First-principles data

Within DFT-PBE, Pb2HfTiO6 (Pmm2) (+1.6% biaxial strain in the (001) plane) (remark: doubtful) is found to have a directionally averaged hole effective mass (harmonic mean) of 0.584 mₑ.